Calculated properties

| formula | symmetry | method | formation energy [eV/atom] |
|---|---|---|---|
| PdHf8Ge4Te8 | R3m | r2SCAN | -0.81 |
| tetragonal MoZn<sub>4</sub>In<sub>8</sub>Sn<sub>3</sub>Sb<sub>16</sub> | P-4m2, no. 115 | r²SCAN+rVV10 | -0.06 |
| monoclinic NaSr<sub>4</sub>Y(BO<sub>3</sub>)<sub>4</sub> | P2/m, no. 10 | HSE06 | -2.90 |
| tetragonal Nb<sub>2</sub>Ni<sub>8</sub>TlBi<sub>2</sub> | I4/mmm, no. 139 | r2SCAN | -0.15 |
| tetragonal ScInTe<sub>2</sub> | I4/mcm, no. 140 | r²SCAN+rVV10 | -0.80 |
| Rb2MgHfO2F4 | P4/mmm | r2SCAN | -3.42 |
| tetragonal Er<sub>8</sub>Os<sub>5</sub>Cu<sub>3</sub> | P4/mmm, no. 123 | r2SCAN | -0.31 |
| Ba2MgSe3 | Pnma | r²SCAN+rVV10 | -2.10 |
| hexagonal In<sub>3</sub>W<sub>2</sub>Te<sub>3</sub>Se<sub>4</sub> | P-6, no. 174 | r²SCAN+rVV10 | -0.41 |
| tetragonal HgCdTe<sub>2</sub> | I-42d, no. 122 | r²SCAN+rVV10 | -0.34 |
| cubic Ru<sub>4</sub>AlSi<sub>3</sub> | Im-3m, no. 229 | PBEsol | -0.74 |
| triclinic Sr<sub>7</sub>Cu<sub>16</sub>MgO<sub>24</sub> | P1, no. 1 | r²SCAN+U | -1.55 |